First-principles data

With HSE06, we obtain for interstitial O near the interface of amorphous ZrO2 on amorphous SiO2 (0.8 Å into the amorphous ZrO2 from interface 1, bonded to 2 O at charge +2, bonded to 3 Zr at charge -2) (remark: one site in one model; a metastable level; the defect moves or rebonds away from this site; its depth differs with its charge; this method missed its lab check) a +1/0 trap level above the valence band edge of amorphous ZrO2 of 1.08 eV, a CTL (+1/0) depth below the a-ZrO2 CBM of 3.98 eV, a +1/0 trap level above the valence band edge of amorphous SiO2 of 1.78 eV and a CTL (+1/0) depth below the a-SiO2 CBM of 5.69 eV. With r2SCAN, we obtain for (100) cleavage through a layer of substitutional Si on Mo sites in cubic Mo (space group Im-3m, cubic) (2.52 Si atoms/nm² (1 per 4 primitive surface cells), charge-neutral supercell, cleaved between atomic layers 1.58 Å apart) (remark: r2SCAN probably overstates the clean faces' magnetism) a cohesive stress at a rigid separation of 0.25 Å of 30.3 GPa, a cohesive stress at a rigid separation of 0.45 Å of 39.4 GPa, a cohesive stress at a rigid separation of 0.6 Å of 40.9 GPa, a cohesive stress at a rigid separation of 0.65 Å of 40.8 GPa, a cohesive stress at a rigid separation of 0.9 Å of 37.3 GPa and a cohesive stress at a rigid separation of 1.4 Å of 25.7 GPa. Calculations on an O vacancy defect neighboring a Mg substitutional on Hf (VO–MgHf) in ordered Hf0.5Zr0.5O2 (space group Pc, monoclinic) (2Hf+1Zr-coordinated O site (mean 2.11 Å), net spin polarization 1 μB in the -1 charge state and 0 μB in the -2 charge state, -2 state taken in its metastable configuration) with r2SCAN yield a mass-weighted displacement ΔQ between charge states -1 and -2 of 2.28 amu^½ Å and a maximum atomic displacement between charge states -1 and -2 of 0.15 Å. With rev-vdW-DF2, we obtain for the band of the bend of OH bonded to two Hf (mixed with the bend of OH bonded to Hf and Mo; the 3rd highest in wavenumber of 4 such; one mode per cell) at the reacting site after the step O-H* + MoO2Cl2 → O-MoO2Cl* + HCl on OH-terminated amorphous HfO2 (6.7 OH nm⁻²) (cell area 1.2 nm²) (remark: such values missed their lab check in r2SCAN+rVV10; one small patch, and a learned potential made the glass; the product may have lower forms) an ω_harm of 713 cm⁻¹. With HSE06 ΔSCF on r2SCAN geometries, we obtain for a Mo vacancy defect neighboring a Cl substitutional on S (VMo–ClS) in 2H-MoS2 (2H polytype, at the measured lattice, charge -3, atom: Mo with 5 S at 2.34 to 2.40 Å and 1 Cl at 2.45 Å, 2.5 Å from the defect) (remark: such values missed their lab check, which had only other elements) a Mo 3d BE shift vs. pristine crystal of -1.33 eV. With r2SCAN, we obtain for a Ga atom (bonded to 5 O; to 4 O without the defect; 3.68 Å from the defect) at an O vacancy holding one H (charge +1; as H on metal; the missing O was bonded to 3 Ga; nearest metals Ga at 1.8 Å, Ga at 2.0 Å, Ga at 2.1 Å, Ga at 3.1 Å and Ga at 3.6 Å) in amorphous indium-gallium oxide (1:5 In:Ga) (remark: not checked against measurements; a learned potential made the glass; without the cell's charged background, about 0.2 eV higher per unit of positive charge; with the core hole its sign may differ) a Ga 1s XPS binding energy shift (initial-state approximation) referenced to the mean of all Ga sites in the defect-free film of -0.40 eV and an initial-state Ga 1s core-level shift (CLS) from the same atom's binding energy in the pristine structure of -0.15 eV. With r2SCAN+rVV10//rev-vdW-DF2, we obtain for the reaction Ti(Cp)* + H* → Ti* + CpH* on Si/Ti-terminated C54-TiSi2(131) (axes a < b < c) (remark: the same calculation in rev-vdW-DF2 missed its lab check; only an estimate, as no saddle converged) an activation barrier with respect to the separately adsorbed reactants of 2.77 eV. Calculations on ClF3 on clean Cu2O(111) (coverage 0.81 per nm², reacted: split into Cl (on Cu) and 3 × F (on Cu), 3 Cl-F bonds opened) with r2SCAN+rVV10 (remark: the gap nearly closes, so it's sensitive to the cell and method; distant slab atoms move, so it may depend on the cell's size; the surface is metastable, as it has a lower form) yield a ΔEc,nl on adsorption (nonlocal dispersion term) of -0.28 eV.